DFT results

Compound  Space group  Functional  Mean distance from Zr to its 12 nearest neighbours [Å]
ZrTi3Co4Ni4Zn4  I222  r²SCAN  2.668